r²SCAN+rVV10 gives a (001) slab of PdPb2Cl6 in P21/c, No. 14 (t_film = 4.0 Å) a VBM depth below vacuum of 6.9 eV. HSE06 predicts that an indium dopant on a zinc site (In_Zn) in cubic zinc peroxide (1 out of 16) has a substitution energy of 0.4 eV. r²SCAN+SOC predicts that a germanium dopant on a gallium site (Ge_Ga) in Ga6RuSr2 in P-3, No. 147 (1 out of 18) has an electronic density of states near the Fermi level (within about 0.4 eV) of 0.396 states/eV per atom. HISS+SOC predicts that a (11-20) slab of VNb2TaC2 in P3m1, No. 156 (t_film = 6.1 Å) (remark: doubtful) has a work function φ of 3.3 eV. HSE06 predicts that a neutral vanadium-on-manganese antisite in manganese pyrovanadate in P-1, No. 2 (66-atom simulation cell) has a calculated energy gap between occupied and unoccupied states of 1.090 eV, a net spin magnetisation per cell of 58 μB and a maximum local spin moment of 4.329 μB. r²SCAN+rVV10 predicts that Sb substituting for Sn (site 2 of 3) in Sn3PtS3Se5 in P3m1 (1 in 9) has a substitution energy of 1.0 eV. HSE06+D3(BJ) gives an isolated sheet of SnHf3S8 in P2/m, No. 10 (2L) a calculated lowest direct bandgap of 2.267 eV and a reciprocal of the direction-averaged inverse hole effective mass of 0.413 m_e. PET-OMat-S (machine-learned potential) gives NiCoB in Fdd2, No. 43 an incompressibility of 224 GPa. LDA predicts that a (010) slab of Al2Au4Sr3 in C2/m, No. 12 (t_film = 9.1 Å) has an electronic density of states near the Fermi level (within about 0.2 eV) of 0.472 states/eV per atom. r2SCAN predicts that the (10-10) surface of AuZn5 in P-62m (12.4 Å film) has an average nearest-neighbour interatomic distance of 2.616 Å, a distance between the top and bottom atomic planes of the slab of 10.76 Å and a closest atom–atom distance of 2.509 Å. MEAM (force field) predicts that a (110) slab of Pt8V in I4/mmm, No. 139 (t_film = 17.6 Å) has a surface formation energy of 2.4 J/m². r2SCAN gives an isolated sheet of Mo2NbTa2S10 in Cm, No. 8 (2L) a work function φ of 6.1 eV. MACE-MPA-0 (machine-learned potential) gives a neutral missing cobalt atom (v_Co) (site 2 of 5) in Co7Ge in Pmm2, No. 25 (Ge-rich limit, 32-atom supercell) a formation energy E_f of 1.2 eV. PBEsol gives Al2Ag2S3Te in C2, No. 5 (remark: doubtful) a reciprocal of the direction-averaged inverse hole effective mass of 0.426 m_e. PBEsol gives a (100) film of LaPtAuSi2 (about 11 Å thick (on the ordered crystal's own axes), with Zn for the outermost Au) a work function φ of 4.1 eV. r²SCAN+rVV10 predicts that a gold dopant on a zinc site (Au_Zn) in ZnHg2MgS4 in R3m, No. 160 (1 out of 4) has a substitution energy of 2.8 eV.